Computed values

Calculations on the Sn(Hf)-C(O) complex in monoclinic hafnium oxide (No. 14) (charge +1, spin 1/2, on the O site with 3 Hf at a mean 2.08 Å, about C1 symmetry, nucleus: O with 1 C at 1.41 Å and 2 Hf at 2.13 to 2.22 Å, 1.41 Å from the atom with the most spin) with r²SCAN on HSE06 geometries (remark: this charge is never the stable one; in a test radical the isotropic part was over 25% off the all-electron value) yield a Fermi contact hyperfine coupling a_iso of ¹⁷O of -17.7 MHz and an axial component of the ¹⁷O hyperfine tensor, (A∥ − A_iso)/2 of -12.1 MHz. With HSE06, we obtain for the Ge(Al)-Cl(O) complex in alpha-alumina (No. 167) (charge -1, spin 1/2, about C1 symmetry, nucleus: O with 4 Al at 1.86 to 1.99 Å, 2.81 Å from the atom with the most spin) a Fermi contact hyperfine coupling a_iso of ¹⁷O of -55.4 MHz, an axial component of the ¹⁷O hyperfine tensor, (A∥ − A_iso)/2 of -5.37 MHz, a ¹⁷O quadrupole coupling constant of 2.30 MHz, an asymmetry parameter η of 0.30, a net spin within the atom's Voronoi cell of 0.049 electrons and a spin-up minus spin-down s occupation in the atom's PAW sphere of 0.006 electrons.